Computed values

When ordered In₀.₅Ga₀.₅AlO₃ (R3) is calculated with DFT (PBE), the compression modulus is 191 GPa.
When In$_2$Ga$_3$P$_5$ (C2) is calculated with DFT (PBEsol), the calculated energy gap is 1.22 eV. When Ga0.6In0.4P (alloy, F-43m) is measured, the optical gap is 1.85 eV (continuous film 3-3.5 nm thick on GaP(111), made by In ion implantation and annealing, optical absorption edge extrapolation).
We ran HSE06@PBE on Be3ZnO3Se (Pm) and found that its calculated energy gap is 1.30 eV.
When GaTiTaO$_6$ (P4$_2$nm) is calculated with r2SCAN meta-GGA, the cell volume per atom is 10.8 Å^3/atom.